Within transition-state theory on RPBE with r²SCAN+rVV10's prefactor, a single Co adatom on Mo(110) with Ga in a quarter of its top layer (remark: not checked against measurements; the added element's arrangement is assumed; the prefactor is assumed, and may be tenfold off) is found to have a kex per path, adatom ↔ surface atom (T = 25 °C) of 0.48 s⁻¹, a kex per path, adatom ↔ surface atom (T = 100 °C) of 160 s⁻¹, a kex per path, adatom ↔ surface atom (T = 250 °C) of 120000 s⁻¹ and a kex per path, adatom ↔ surface atom (T = 400 °C) of 4.8e+06 s⁻¹.

a single W adatom on the Al(111) surface whose outermost layer is one-quarter Ti was studied in transition-state theory on RPBE with r²SCAN+rVV10's prefactor (remark: not checked against measurements; the added element's arrangement is assumed; the prefactor is assumed, and may be tenfold off), where its kex per path, adatom ↔ surface atom (T = 25 °C) equals 1.1e-06 s⁻¹, its kex per path, adatom ↔ surface atom (T = 100 °C) equals 0.0059 s⁻¹, its kex per path, adatom ↔ surface atom (T = 250 °C) equals 110 s⁻¹ and its kex per path, adatom ↔ surface atom (T = 400 °C) equals 25000 s⁻¹.